Crystal  Symmetry  Method  Remark  net magnetic moment μ [μ_B/atom]
tetragonal Ni2SrB2C  No. 139  r²SCAN  -  0.00
Hg3Pd2Ir3Te6  Cmcm  GGA-PBEsol  -  0.00
SnMo2O8  P-3m1  HSE  -  0.00
Sc2PtSi6  Cmmm  r²SCAN  -  0.00
NiTi(PO4)2  C2/m  r2SCAN+U  -  0.00
orthorhombic PbTi2O  No. 63  r²SCAN  -  0.00
cubic Cu2Ni3Sc  No. 198  r²SCAN  the magnetic order is undecided  0.09
tetragonal AuPd5Ge  No. 123  r²SCAN  -  0.00
tetragonal AlPd4Ca  No. 139  r²SCAN  -  0.00
NiPd2  P-3m1  r²SCAN  -  0.00
Sc4CoSb4  P-43m  r²SCAN  -  0.00
rhombohedral InS  No. 160  r2SCAN+rVV10  -  0.00